HSE06-D3(BJ)//r2SCAN+rVV10 gives the reaction WF6 → WF5* + F* (dissociative adsorption) on bare, siloxane-bridged (0001) surface of α-quartz SiO2 (lateral cell size 1.44 nm²) (remark: r2SCAN+rVV10 missed its lab check on barriers; another bond may react more easily; may be largely strain) an activation barrier for the reverse reaction of 0.19 eV. HSE06-D3(BJ)//r2SCAN+rVV10 gives the etch step Cl(g) → Cl (on the site's own Ge), with none of the surface's bonds parted, though Ge-Ge is stretched to 3.0 Å (the first reaction of Cl• near the Ge-Si dimer bond of (*Ge)2(*SiCl)GeCl) on 2×1-reconstructed Si0.5Ge0.5(100) surface, one Cl per dimer atom (before the step the site Ge has bonds of 2.16 (to Cl), 2.44 and 2.45 (to Ge) and 2.47 Å (to Si), 1.22 nm² slab cell) (remark: this method missed its lab check on barriers; a structure isn't fully relaxed; another bond may react more easily; its electronic state is in doubt; one random arrangement of the alloy; semilocal DFT tends to lower or remove radicals' barriers; the etchant has already bound at the start; the saddle covers only part of the step; the saddle may be that of another motion) an activation energy of the reverse reaction of 0.30 eV. r2SCAN+rVV10 predicts that the etch step PF3(g) → F (on 2 Mg) + PF2 (on 2 Mg and 1 O), with the surface's Mg-O parted (PF3 breaking its P-F bond) on uncovered MgO (100) crystal face (1.41 nm² slab model) (remark: not checked against measurements; the path starts from an adduct; the product is barely a minimum; the saddle covers only a later part of the step; the saddle covers only part of the step; the saddle may be that of another motion) has a reverse barrier height of 0.00 eV. r²SCAN gives a silicon dangling bond back-bonded to three silicon atoms near the interface of HfO2 with Si(001) (0.6 Å into the Si from interface 1, the upper (001) face of Si against HfO2, total charge +1, reaction: Si-H → bare Si + H in a nearby bond) (remark: one path at one site in one model; the same calculation in HSE06 missed its lab check) a reverse reaction barrier of 0.93 eV. RPBE//r2SCAN+rVV10 gives the reaction AsH2* + H* → AsH* + H2(g) (elimination from an adsorbed fragment; the group's H leaves with the other site's H) at two bonded surface atoms (Ga-AsH2 and Sb-H) on otherwise clean GaSb(110) (1.58 nm² cell) (remark: not checked against measurements; the path's product lies well above the lowest) a reverse barrier from the adsorbed products of 1.07 eV. r2SCAN+rVV10 gives the etch step *GaF + HF(g) → *GaF-F + H (on 1 As) (HF splitting its H-F bond; once the site has reacted with 1 HF) on uncovered GaAs (110) crystal face (1.35 nm² slab model) (remark: not checked against measurements; a higher saddle may lie on the way; other bonds change too; the product isn't quite the equation's; the saddle covers only a later part of the step; the saddle covers only part of the step) a reverse barrier height of 0.53 eV. r²SCAN gives a regular N atom near the interface of Si4O5N2 on Si(001) (0.6 Å into the Si from interface 1, total charge +1, reaction: H in a bond of the channel → H on the interface's N) (remark: one path at one site in one model; the products have a lower arrangement; not checked against measurements) a reverse reaction barrier of 1.10 eV and a reaction energy (negative = exothermic) of 0.27 eV. r2SCAN+rVV10 gives an O vacancy near the Si(001)/SiO2 boundary (model no. 3) (5.7 Å into the amorphous SiO2 from interface 1, total charge 0, reaction: Si-Si + a free H atom → Si• + H-Si, or a bridge of H) (remark: one path at one site in one model; not checked against measurements) a reverse reaction barrier of 1.70 eV.